Computed values

1. Ni4As3Bi [Pmm2], -0.5% uniaxial strain along [100]: r2SCAN DOS near EF (about ±0.2 eV) 0.569 states/eV per atom
2. FeCo₂Pd [P4mm, #99], +3.6% (110) biaxial strain: r2SCAN DOS near EF (about ±0.2 eV) 0.776 states/eV per atom, avg. Fermi velocity vF 3.582 10⁵ m/s, spin polarization around the Fermi energy -66.66 %, maximum site-projected spin moment 3.264 μB